Calculated properties

At the r²SCAN level, La3NiPt(101) surface [P2_1/m, #11] (no spin) shows an E_surf of 0.79 J m-2.
According to r²SCAN+rVV10, the (10-17) surface of HfTiN2 [R-3m] has an E_surf of 2.45 J m-2.
According to r²SCAN, the (110) surface of Sr4GeN4 [C2/c] has an E_surf of 0.86 J m-2.
At the r²SCAN+rVV10 level, NaCaSc3Te6(001) surface [C2, #5] shows an E_surf of 0.59 J m-2.
According to r²SCAN, ScP5(110) surface [P2_1/m, #11] has an E_surf of 0.69 J m-2.
At the r²SCAN level, YPt2B(11-23) surface [P6_222, #180] shows an E_surf of 1.95 J m-2.
At the r²SCAN+U+rVV10 level, LaVO3(11-3) surface [Pnma, #62] shows an E_surf of 1.52 J m-2.
According to r²SCAN+rVV10, the (001) surface of Tl3GdBr6 [C2] has an E_surf of 0.14 J m-2.
At the r²SCAN level, Mn3Pd7(11-1) surface [C2/m, #12] shows an E_surf of 1.76 J m-2.
At the r²SCAN+rVV10 level, ordered MgTe0.5Se0.5(01-18) surface [R3m, #160] shows an E_surf of 0.51 J m-2.
At the GGA-PBEsol level, the (10-11) surface of Pt9Ag17As [R3m] shows an E_surf of 1.19 J m-2.
According to r²SCAN, ordered SrHf0.875Ti0.125N2(12-1) surface [C2/m, #12] has an E_surf of 0.76 J m-2.
According to r²SCAN, Pt2Cu(210) surface [Pnma, #62] has an E_surf of 1.73 J m-2.
At the r²SCAN level, CeCoAl4(211) surface [Pmma, #51] shows an E_surf of 1.42 J m-2.
At the r²SCAN level, PbSn15S32(12-32) surface [R-3m, #166] shows an E_surf of 0.34 J m-2.
At the r²SCAN level, Ti3NbAl2(10-13) surface [P-3m1, #164] shows an E_surf of 2.18 J m-2.
At the r²SCAN+rVV10 level, the (310) surface of La4PbSb2 [I-42d] shows an E_surf of 0.99 J m-2.
At the r²SCAN level, CaPd6Bi(110) surface [P4/mmm, #123] shows an E_surf of 1.24 J m-2.
According to r²SCAN+rVV10, the (211) surface of LuB12 [Fm-3m] has an E_surf of 3.29 J m-2.
At the r²SCAN level, the (110) surface of Hf4InN2 [Cmcm] shows an E_surf of 1.71 J m-2.
At the r²SCAN+rVV10 level, TmAgTe2(10-11) surface [P-3m1, #164] (remark: may be polar) shows an E_surf of 0.63 J m-2.
At the r²SCAN+rVV10 level, Cu2MgO3(021) surface [Pmmn, #59] shows an E_surf of 1.14 J m-2.
At the r²SCAN level, Nb3GaC(001) surface [Cmcm, #63] shows an E_surf of 2.56 J m-2.
At the r²SCAN level, LiBi9Si6O26(10-11) surface [P3, #143] (remark: perhaps lowered by a distortion) shows an E_surf of 0.89 J m-2.
At the r²SCAN level, Lu3AlO6(21-31) surface [R-3, #148] shows an E_surf of 1.46 J m-2.
At the r²SCAN level, Ba3SrRu2O9(010) surface [C2/c, #15] shows an E_surf of 0.91 J m-2.
According to r²SCAN, LaAu(101) surface [Cmcm, #63] has an E_surf of 0.85 J m-2.
According to r²SCAN, alpha-MgSO4(011) surface has an E_surf of 0.62 J m-2.
At the GGA-PBEsol level, garnet Li3Nd3Te2O12(100) surface (remark: may be polar) shows an E_surf of 1.45 J m-2.
According to r²SCAN, the (01-12) surface plane of boron subarsenide (B6As) has an E_surf of 2.36 J m-2.
At the r²SCAN level, BiNbO4(010) surface [Cmc2_1, #36] shows an E_surf of 0.69 J m-2.
According to r²SCAN, CuV2O6(10-1) surface [P-1, #2] has an E_surf of 0.44 J m-2.